At the TM level, tetragonal Hf2Te in I4/mmm (on the lattice of Ti2Te) shows a density of states within about 0.2 eV of the Fermi level of 0.618 states/eV per atom and a mean Fermi velocity of 5.544 10⁵ m/s.

According to PBEsol, orthorhombic ZnPbHg2SeTe3 in Pmm2 (on the lattice of ZnCdHg2SeTe3) has a lowest optical phonon at the zone centre (negative if imaginary) of -31.36 cm⁻¹.

According to r2SCAN, orthorhombic MnCoPtNi in Pmmm (+0.75% biaxial strain in the (001) plane) has a longest distance from Co to its first shell of neighbours of 2.674 Å and a strain normal to the (001) plane of -0.825 %.

At the r2SCAN level, orthorhombic Li4CuNCl2 in Immm shows a volume of 16 Å³ per atom.

At the PBEsol level, tetragonal SrMgZn in P4/nmm shows a formation energy of -0.2 eV per atom.

At the TM level, tetragonal La2ScInN in P4/mmm (remark: doubtful: the cell and its end members may not have kept one structure) shows an energy of mixing from Sc3InN and La3InN in the Pm-3m structure of 84.15 meV/atom.

At the PBEsol level, rhombohedral ordered PbSe0.8Te0.2 in R-3m (+2% biaxial strain in the (0001) plane) shows an energy relative to the unstrained cell of 5.012 meV/atom and a mean in-plane stress, positive in tension of 1.347 GPa.

According to HSE06, rhombohedral LiBiS2 in R-3m has a calculated band gap of 2.0 eV.

According to HSE06, orthorhombic CsK2Br3 in Immm (at 2 GPa) has a calculated band gap of 5.8 eV.

According to PBEsol, tetragonal V3Re5 in P4/mmm has a phonon-limited resistivity at 300 K of 20 μΩ cm.

According to TASK, tetragonal Li2RaSiS4 in I-42m has an electron effective mass of 0.47 electron masses.

At the LDA level, rhombohedral CsCP in R3m shows a volume of 36 Å³ per atom.

According to rev-vdW-DF2, trigonal SrZn2P2 in P-3m1 has a hole mass (harmonic mean over directions) of 0.195 m_e.

According to HSE12+SOC, orthorhombic HfMo2NbN4 in Pmm2 (remark: doubtful: the average over energy may be far from the value at the Fermi level itself, and can even change the other way) has a density of states within about 0.2 eV of the Fermi level of 0.212 states/eV per atom.

At the PBEsol level, cubic MoCu3 in Pm-3m (remark: not the ground state) shows a density of states within about 0.2 eV of the Fermi level of 1.803 states/eV per atom, a mean Fermi velocity of 1.665 10⁵ m/s, a spin polarisation near the Fermi level of -42.42 % and a largest spin moment on one atom of 0.780 μB.

At the HSE06 level, tetragonal Mg2CdN2 in I4/mmm (on the lattice of Mg2ZnN2) (remark: doubtful) shows a calculated smallest direct gap of 0.693 eV.

According to PET-MAD-S 1.6 (machine-learned potential), cubic TaIrGe in F-43m (-1% biaxial strain in the (110) plane) has an energy relative to the unstrained cell of 3.627 meV/atom and a mean in-plane stress, positive in tension of -3.361 GPa.

According to PET-OMat-S (machine-learned potential), Nb3CrRu4 in Im-3m (remark: without LO-TO splitting) has a highest zone-center phonon of 233 cm⁻¹.

According to vdW-DF2, InLaTe2 in R3m has an electron effective mass of 0.81 electron masses.

At the PBEsol level, hexagonal LiAuGe2 in P-6m2 shows a lowest optical phonon at the zone centre (negative if imaginary) of -63.36 cm⁻¹.

According to r2SCAN, Pd2AgSn2 in P-3m1 has a resistivity times mean free path, ρλ (along c) of 16.52 10⁻¹⁶ Ω m².

At the HSE06 level, rhombohedral Au2ZnSb in R3m shows a formation energy of 0.0 eV per atom.

According to optB88-vdW, tetragonal TiCo4Al3 in I4/mmm has a magnetic moment of 0.1 μB per atom.

According to SOGGA11, PbCrF6 in R-3m (remark: doubtful: it relaxed to a cell whose proportions differ from the given one's by over 8%) has a formation energy of -2.3 eV per atom.

At the PBEsol level, rhombohedral Ba2SrMn2O8 in R-3m (+0.75% biaxial strain in the (0001) plane) shows a largest spin moment on one atom of 1.437 μB, an energy relative to the unstrained cell of 0.652 meV/atom and a mean in-plane stress, positive in tension of 0.937 GPa.

At the r2SCAN level, monoclinic BaCaH2O2At2 in Cm shows a volume of 26 Å³ per atom.

According to HSE06, monoclinic SrTiF5 in C2/c (at 1.5 GPa) has a largest spin moment on one atom of 0.761 μB.

At the PBEsol level, tetragonal Au2InZn3 in P-4m2 (on the lattice of Au2InAl3) shows a resistivity from phonons at 300 K (in the basal plane) of 10.97 μΩ cm, a resistivity from phonons at 300 K (along c) of 11.64 μΩ cm, an electron-phonon coupling constant λ of 0.696 and an electrons' mean free path at 300 K of 8.924 nm.

According to LDA, monoclinic Cu3ScAl2O6 in C2/m has a volume of 10 Å³ per atom.

At the r2SCAN+D3(BJ) level, HgNO2 in P21/c shows a volume of 17 Å³ per atom.

At the PBEsol level, hexagonal Al5Zn in P-6m2 shows a calculated band gap of 0.0 eV.

At the HSE06 level, tetragonal Pt2Pd3 in I4/mmm (+1.5% biaxial strain in the (110) plane, other dimensions held) shows a density of states within about 0.2 eV of the Fermi level of 1.370 states/eV per atom, an energy relative to the unstrained cell of 8.580 meV/atom and a mean in-plane stress, positive in tension of 5.890 GPa.